Simulation summary

| Formula | Space group | System | Functional | Remark | Result |
|---|---|---|---|---|---|
| WMoRhCu | Pmmm | - | HSE06 | - | average DOS within approximately ±0.2 eV of the Fermi level 0.725 states/eV per atom; ⟨v_F⟩ 4.626 10⁵ m/s; isotropic shear modulus μ (Hill approximation) 92.20 GPa; aggregate Young's modulus Y (VRH) 248.2 GPa; Hill-averaged Poisson ratio 0.346; polycrystalline P-wave velocity 5.444 km/s |
| V2MoCr | #216 | +3% (001) biaxial strain, out-of-plane dimension fixed | r2SCAN | - | average DOS within approximately ±0.2 eV of the Fermi level 0.978 states/eV per atom; ⟨v_F⟩ 4.451 10⁵ m/s; strain energy per atom 36.65 meV atom⁻¹; mean biaxial stress (tension positive) 13.83 GPa |
| HfIr2Cu | #139 | - | PBEsol | - | average DOS within approximately ±0.2 eV of the Fermi level 0.762 states/eV per atom; ⟨v_F⟩ 3.913 10⁵ m/s; isotropic shear modulus μ (Hill approximation) 88.16 GPa; aggregate Young's modulus Y (VRH) 235.8 GPa; C11 323.7 GPa; C12 184.2 GPa |
| Zn2Al | Cmmm | - | PBEsol | - | average DOS within approximately ±0.2 eV of the Fermi level 0.293 states/eV per atom |
| Pd8Te | #139 | uniaxial [001] strain of +1% | r2SCAN | - | average DOS within approximately ±0.2 eV of the Fermi level 0.975 states/eV per atom; strain energy per atom 0.249 meV atom⁻¹; tension-positive uniaxial stress 0.634 GPa |
| MgLaAg2Hg2 | P-3m1 | - | HISS | - | average DOS within approximately ±0.2 eV of the Fermi level 0.509 states/eV per atom; C11 103.2 GPa; C12 59.73 GPa; C13 43.94 GPa; C33 74.39 GPa; C44 0.51 GPa |
| Ta2Si | #164 | -2% isotropic strain within the (10-10) plane | HSE06 | - | average DOS within approximately ±0.2 eV of the Fermi level 0.277 states/eV per atom; ⟨v_F⟩ 5.642 10⁵ m/s; strain energy per atom 5.225 meV atom⁻¹; mean biaxial stress (tension positive) -2.932 GPa |
| CuNiCo4 | #216 | - | PBEsol+SOC | - | average DOS within approximately ±0.2 eV of the Fermi level 1.453 states/eV per atom; largest atomic spin magnetic moment 1.714 μ_B; largest magnitude of the atomic orbital moment μ_L 0.080 μ_B |
| SrCu4In | F-43m | - | WC | - | average DOS within approximately ±0.2 eV of the Fermi level 0.442 states/eV per atom |
| C15 TiCr2 | - | [001], [110] shear strain component = +1.12% | PBEsol | - | average DOS within approximately ±0.2 eV of the Fermi level 0.540 states/eV per atom; strain energy per atom 0.403 meV atom⁻¹; tangential stress 0.911 GPa |
| TaAuPtNi | #119 | - | r2SCAN | - | average DOS within approximately ±0.2 eV of the Fermi level 0.668 states/eV per atom; ⟨v_F⟩ 2.849 10⁵ m/s; ħω_p (directional average) 3.472 eV; ħω_p,ab 3.909 eV; unscreened plasma frequency along c 2.369 eV; direction-averaged resistivity scaling figure of merit (ρ_0λ) 15.22 10⁻¹⁶ Ω m² |
| In4PNSb2 | R3m | - | r2SCAN | - | average DOS within approximately ±0.2 eV of the Fermi level 0.154 states/eV per atom |
| Mo6Ge2P | P-62m | on the lattice of V6Ge2P | r2SCAN | - | average DOS within approximately ±0.2 eV of the Fermi level 0.578 states/eV per atom |
| CaPd2PSi | #107 | fixed CaPd2PAs cell | r2SCAN+rVV10 | - | average DOS within approximately ±0.2 eV of the Fermi level 0.424 states/eV per atom |
| CaAl2La | #225 | - | HISS | - | average DOS within approximately ±0.2 eV of the Fermi level 0.511 states/eV per atom; ⟨v_F⟩ 6.390 10⁵ m/s; isotropic shear modulus μ (Hill approximation) 33.87 GPa; aggregate Young's modulus Y (VRH) 81.86 GPa; C11 67.05 GPa; C12 36.69 GPa |
| Hf2MoPt | #225 | - | HSE06 | - | average DOS within approximately ±0.2 eV of the Fermi level 0.259 states/eV per atom; ⟨v_F⟩ 4.127 10⁵ m/s |
| ordered HgGaS1.5Se0.5 | #8 | - | r2SCAN+rVV10 | - | average DOS within approximately ±0.2 eV of the Fermi level 0.371 states/eV per atom |
| Cs2NaZnF6 | Fm-3m | - | vdW-DF-C09 | doubtful: the average over energy may be far from the value at the Fermi level itself, and can even change the other way | average DOS within approximately ±0.2 eV of the Fermi level 1.486 states/eV per atom |
| BaCa2Zn | #123 | - | HSE06 | - | average DOS within approximately ±0.2 eV of the Fermi level 0.836 states/eV per atom; ⟨v_F⟩ 3.612 10⁵ m/s; isotropic shear modulus μ (Hill approximation) 10.52 GPa; aggregate Young's modulus Y (VRH) 25.99 GPa; C11 34.11 GPa; C12 2.74 GPa |
| ScTiSnN | #187 | - | PBEsol | - | average DOS within approximately ±0.2 eV of the Fermi level 0.495 states/eV per atom; isotropic shear modulus μ (Hill approximation) 87.85 GPa; aggregate Young's modulus Y (VRH) 216.9 GPa; C11 247.6 GPa; C12 83.80 GPa; C13 74.70 GPa |
| Hg2Zn | #164 | - | HSE06 | - | average DOS within approximately ±0.2 eV of the Fermi level 0.295 states/eV per atom |
| SrRhZnAl2 | #107 | - | HSE06 | - | average DOS within approximately ±0.2 eV of the Fermi level 0.479 states/eV per atom |
| LaZrZn6 | P-6m2 | - | HISS+SOC | - | average DOS within approximately ±0.2 eV of the Fermi level 0.401 states/eV per atom |
| Mg3GaN | #221 | - | PBEsol | - | average DOS within approximately ±0.2 eV of the Fermi level 0.309 states/eV per atom; isotropic shear modulus μ (Hill approximation) 54.52 GPa; aggregate Young's modulus Y (VRH) 132.7 GPa; C11 136.2 GPa; C12 49.10 GPa; C44 63.36 GPa |
| Hf4BN | #65 | - | LDA (VWN) | - | average DOS within approximately ±0.2 eV of the Fermi level 0.605 states/eV per atom |
| TaAu | #129 | ε = +2.4% along [100], all other strain components zero | HSE06 | - | average DOS within approximately ±0.2 eV of the Fermi level 0.624 states/eV per atom; ⟨v_F⟩ 5.258 10⁵ m/s; strain energy per atom 8.637 meV atom⁻¹; tension-positive uniaxial stress 5.057 GPa |
| Cu3Au-type Pt3In | - | uniaxial [001] strain of +1.2% | LDA | - | average DOS within approximately ±0.2 eV of the Fermi level 0.743 states/eV per atom; ⟨v_F⟩ 4.011 10⁵ m/s; strain energy per atom 1.175 meV atom⁻¹; tension-positive uniaxial stress 1.897 GPa |
| ZrMnZn4 | #216 | - | r2SCAN | - | average DOS within approximately ±0.2 eV of the Fermi level 0.459 states/eV per atom; DOS spin polarization near E_F -39.17 %; largest atomic spin magnetic moment 3.417 μ_B |
| Hf2MoAl3 | #166 | - | rSCAN | - | average DOS within approximately ±0.2 eV of the Fermi level 0.599 states/eV per atom |
| TiTaCr4 | #216 | -2% isotropic strain within the (110) plane | r2SCAN+rVV10 | - | average DOS within approximately ±0.2 eV of the Fermi level 0.560 states/eV per atom; strain energy per atom 12.91 meV atom⁻¹; mean biaxial stress (tension positive) -7.869 GPa |
| Zr2WV3 | #166 | - | PBEsol | - | average DOS within approximately ±0.2 eV of the Fermi level 1.500 states/eV per atom; isotropic shear modulus μ (Hill approximation) 37.25 GPa; aggregate Young's modulus Y (VRH) 104.2 GPa; C11 210.9 GPa; C12 135.2 GPa; C13 153.5 GPa |
| MnCo2Sn3 | #65 | +2% (100) biaxial strain, out-of-plane dimension fixed | HSE06 | doubtful: it relaxed to a cell whose proportions differ from the given one's by over 8% | average DOS within approximately ±0.2 eV of the Fermi level 0.272 states/eV per atom; DOS spin polarization near E_F 28.38 %; largest atomic spin magnetic moment 4.087 μ_B; strain energy per atom 7.422 meV atom⁻¹; mean biaxial stress (tension positive) 2.919 GPa |